When an O atom (neighbours Zn at 1.95 Å (which has 4 O), In at 2.09 Å (5 O), In at 2.09 Å (3 O); 3.78 Å from the defect) at an O vacancy holding one H (charge 0; as H on metal; the missing O was bonded to 2 In and 1 Ga; nearest metals Ga at 1.7 Å, In at 1.9 Å, Ga at 3.3 Å, In at 3.4 Å and Zn at 3.7 Å) in InGaZnO4 (amorphous, low density, 4.75 g/cm³) is calculated with r2SCAN (remark: not checked against measurements; a learned potential made the glass; this form is never the stable one in HSE06), the isotropic ¹⁷O hyperfine coupling is -83.0 MHz, the principal ¹⁷O hyperfine value (smallest in size) is -71.0 MHz, the principal ¹⁷O hyperfine value (middle in size) is -72.0 MHz and the principal ¹⁷O hyperfine value (largest in size) is -105 MHz.